formula, space group, system, theory, remark, enthalpy difference with respect to the Cmce structure [meV/atom]
gray As, "R-3m, rhombohedral", "2 GPa, relaxed from R-3m", PBE+rVV10L, doubtful: it includes the strain energy of another functional's geometry, -46.86